## rhombohedral titanium bismuth iron oxide (TiBiFe₂O₆) (R3)
HSEsol results
net magnetic moment μ: 0.10 μB/atom

## tetragonal ordered ZnS₀.₈Te₀.₂ (I4̄m2)
GGA-PBE results
cell volume per atom: 21.9 Å³ per atom

## Hg4SnSeTe4 (R3m)
r²SCAN results
remark: doubtful: it includes the strain energy of another functional's geometry
formation energy per atom: -0.12 eV atom⁻¹

## TaNbMo3 (Cm)
rev-vdW-DF2 results
formation energy per atom: -0.13 eV atom⁻¹